Computed values

K2Cu2GeBr6 in #12; r2SCAN+rVV10; DOS effective mass m_d* of the conduction band 0.50 m_e; electron effective density of states (Nc) at 300 K 8.7e+18 cm^-3; CB1–CB2 separation 1.12 eV; hole effective mass 2.0 m_e; effective hole mass for density of states calculations 3.0 m_e; effective density of states in the valence band at 300 K 1.3e+20 cm^-3